DFT results

DFT-HSE06 run on a-HfO2/a-InGa3Zn2O8 stack, Hf atom (bonded to 6 O at 2.02 to 2.32 Å and 2 F at 2.14 to 2.50 Å; bonded to the added F; 0.2 Å into the amorphous HfO2 from the interface) at an O vacancy with added 2 F (charge 0; 0.2 Å into the amorphous HfO2 from the interface) in a stack (remark: one small model of the interface; includes a wider rearrangement of the stack; a lower structure may be missing) finished: ground-state intrinsic atomic orbital (IAO) charge on the hafnium atom = 1.54 e
HSE06 on HSE06+D3(BJ) geometries run on amorphous HfO2 on monolayer WSe2, Hf atom (bonded to 7 O at 2.05 to 2.54 Å and 1 F at 2.08 Å; bonded to the added F; 3.0 Å into the amorphous HfO2 from the interface) at an O dangling bond (backed by two Hf) with F in place of the O (charge 0; 1.4 Å into the amorphous HfO2 from the interface) in a stack (remark: one small model of the interface) finished: ground-state intrinsic atomic orbital (IAO) charge on the hafnium atom = 1.64 e